Computed values

| Compound | Symmetry | Case | Method | Remark | Minimum anti-site pair energy [eV] |
|---|---|---|---|---|---|
| hexagonal Ca3SbN | P6_3/mmc | - | r²SCAN | another defect is cheaper | 7.66 |
| orthorhombic La2SiSb | Cmcm | elements: metals | r²SCAN | - | 0.14 |
| Ag2MgSiSe3S | Cm | - | r²SCAN | - | 0.17 |
| monoclinic W3Te2Se4 | Cm | elements: metals | r2SCAN+rVV10 | - | 7.63 |